First-principles data

HgPb2S3(001) surface (C2/m, #12), 12.0 Å film / HISS+SOC / calculated band gap 1.71 eV
AlCu3Pt (R3m, #160), neutral copper monovacancy (VCu) (next to 3 Al and 9 Cu), 35-atom cell / r2SCAN-L / density of states within about 0.4 eV of the Fermi level 0.403 states/eV per atom
FeWV2(110) surface (Fm-3m, #225), 6.2 Å film / LDA (remark: doubtful: it includes the strain energy of another functional's geometry) / surface energy 3.65 J/m2
MgYZn (P-62m), (10-10) surface, 6.4 Å film / vdW-DF-cx / work function 2.43 eV
Ni2Ag2In5Bi (P3m1), (11-20) surface, 6.8 Å film / PBEsol / work function 4.23 eV
RbAuSeS2 (C2/c), (110) surface, 10.9 Å film / WC (remark: doubtful: it includes the strain energy of another functional's geometry) / surface energy 0.14 J/m2
CdI2-type ZrSe2 / OFR2 / calculated band gap 0.45 eV; vs experimental value: band gap = 1.1 eV (1T)
SnZrS4(110) surface (Imma, #74), 5.1 Å film / MACE-MPA-0 (machine-learned potential) / surface energy 0.34 J/m2
InNiO3 (R3c) / r²SCAN / formation energy -1.39 eV/atom
MoHfO4(100) surface (Cmmm, #65), 13.4 Å film / PBEsol / density of states within about 0.2 eV of the Fermi level 0.352 states/eV per atom / spin polarisation near the Fermi level 96.99 % / largest spin moment on one atom 1.217 μB
CuLi3Cl4 (R3m, #160), neutral copper monovacancy (VCu), 32-atom cell / PBEsol (remark: doubtful: the moment doesn't fit the electron count, so bands are partly filled on this k-mesh) / net spin moment of the cell 0.778 μB / largest spin moment on one atom 0.187 μB
GaIrYLa(010) surface (Amm2, #38), 6.2 Å film / r²SCAN / density of states within about 0.2 eV of the Fermi level 0.848 states/eV per atom